| formula | symmetry | case | method | remark | lowest principal value of the saddle's elastic dipole less the ground state's orientation average (positive if it expands the crystal) [eV] | middle principal value of the saddle's elastic dipole less the ground state's orientation average (positive if it expands the crystal) [eV] | highest principal value of the saddle's elastic dipole less the ground state's orientation average (positive if it expands the crystal) [eV] |
|---|---|---|---|---|---|---|---|
| aluminum nitride (AlN) | - | interstitial Ga diffusion, path: the lowest for long-range travel within one plane, charge +3 | PBEsol | a rival form or path lies close; not checked against measurements | 2.1 | 5.7 | 12.1 |
| HfO2 | Pca21 | Ru migration by the interstitial mechanism, path: the lowest for long-range travel along one line, charge +2 | HSE06 | a rival form or path lies close; a doubtful electronic state; not checked against measurements | -17.4 | 6.0 | 25.1 |
| 4H-silicon carbide | - | interstitial Al diffusion, path: the lowest for long-range travel within one plane, charge +1 | HSE06 | a rival form or path lies close; not checked against measurements | -12.1 | -4.1 | 19.6 |
| silicon (Si) | - | interstitial Sn diffusion, path: the lowest for long-range travel, charge +2 | PBEsol | the same calculation in r2SCAN missed its lab check | -4.9 | -4.9 | 0.5 |
| ruthenium metal (Ru) | - | interstitial N diffusion, path: the lowest for long-range travel along one line | PBEsol | a rival form or path lies close; this method missed its lab check | -7.8 | 10.1 | 10.1 |
| α-Al2O3 | R-3c | Co migration by the interstitial mechanism, path: the lowest for long-range travel within one plane, charge +1 | PBEsol | the supercell may bias an open shell's anisotropy; not checked against measurements | 2.9 | 6.4 | 14.8 |
| quartz (silicon dioxide) | P3221, trigonal | interstitial K diffusion, path: the lowest for long-range travel along one line, charge +1 | HSE06 | depends on the cell's size; not checked against measurements | -3.2 | 0.3 | 3.9 |
| cubic indium(III) oxide | - | Hf–vacancy pair moving on the In sublattice, path: the lowest for long-range travel, charge -2 | HSE06 | not checked against measurements | -10.9 | 2.6 | 5.8 |